titanium(II) sulfide (TiS) (space group Cmcm, #63) by hybrid DFT (HSE06) => theoretical energy band gap 0.00 eV
antifluorite disodium selenide (space group Fm-3m, #225) by DFT-PBEsol => density 2.685 g/cm3, average nearest-neighbor distance ⟨d<sub>NN</sub>⟩ 2.928 Å, unit cell dimension a 6.761 Å, average distance between Se and its 8 nearest neighbours 2.928 Å [lab value: density 2.62 g/cm³ (298 K), a = 6.823 Å (antifluorite)]
BiCu<sub>2</sub>LaO<sub>2</sub>Te<sub>2</sub> (space group P4mm, #99) by DFT-PBEsol => lowest zone-center optical phonon frequency (negative if imaginary) 37.56 cm⁻¹
AgY<sub>2</sub>NaSe<sub>4</sub> (space group P2/m, #10) by hybrid DFT (HSE06) => theoretical energy band gap 2.52 eV
AgCu<sub>3</sub>Nb<sub>8</sub> (space group I4mm, #107) by PET-OMAD-S (machine-learned potential) => bulk elastic modulus 154 GPa
YLiSSe (space group Cmm2) by MACE-MPA-0 (machine-learned potential) => average volume per atom 23.0 A^3/atom
CdCa<sub>2</sub>O<sub>3</sub> (space group Immm, #71) by DFT-PBEsol => electron band mass 0.33 m_0
SnZnAg<sub>2</sub> (space group Cmmm, #65) by hybrid DFT (HSE06) (remark: doubtful: it relaxed to a cell whose proportions differ from the given one's by over 8%; without LO-TO splitting) => top zone-centre optical mode 160 cm⁻¹
AlMo<sub>2</sub>VC<sub>2</sub> (space group P6<sub>3</sub>/mmc, #194) by DFT (r2SCAN) => density of states within about 0.4 eV of the Fermi energy 0.607 states/eV per atom
GaTi<sub>2</sub>N (space group R-3m, #166), 10 GPa by DFT (r2SCAN) => density of states within about 0.2 eV of the Fermi energy 0.361 states/eV per atom, mean carrier speed at the Fermi energy 3.857 10⁵ m/s
iron diboride (FeB<sub>2</sub>) (space group Pnma, #62) by DFT (r2SCAN) => unit cell dimension a 4.788 Å, b 4.776 Å, c 3.714 Å, density 6.058 g/cm3, average nearest-neighbor distance ⟨d<sub>NN</sub>⟩ 1.826 Å, distance from boron to the closest atom in its first coordination shell 1.731 Å
HfMnCl<sub>6</sub> (space group R-3, #148) by DFT-PBEsol => C44 23.44 GPa, Voigt-Reuss-Hill Poisson ratio ν<sub>VRH</sub> 0.168, isotropic aggregate V<sub>P</sub> 3.486 km/s, v<sub>t</sub> (polycrystal) 2.203 km/s, Θ<sub>D</sub> (elastic) 251.8 K
aluminum orthophosphate (AlPO<sub>4</sub>) (space group P2<sub>1</sub>, #4) by DFT (r2SCAN) => lowest zone-center optical phonon frequency (negative if imaginary) 44.69 cm⁻¹
ordered PbGe<sub>0.5</sub>Si<sub>0.5</sub> (space group P3m1, #156) by optB88-vdW => density of states within about 0.2 eV of the Fermi energy 0.406 states/eV per atom
AuCa (space group Cmcm, #63) by DFT-PBEsol => density of states within about 0.2 eV of the Fermi energy 0.572 states/eV per atom, mean carrier speed at the Fermi energy 5.348 10⁵ m/s
ZrTiNi6 (space group Cmmm) by EAM (force field) => average volume per atom 12.5 A^3/atom